First-principles data

At the r2SCAN+rVV10 level, BaSbF5 (P4/nmm, tetragonal) (remark: without LO-TO splitting) shows an ω_max(Γ) of 474 cm-1.
According to r2SCANh, SnGe3S4 (R3) (remark: without LO-TO splitting) has an ω_max(Γ) of 299 cm-1.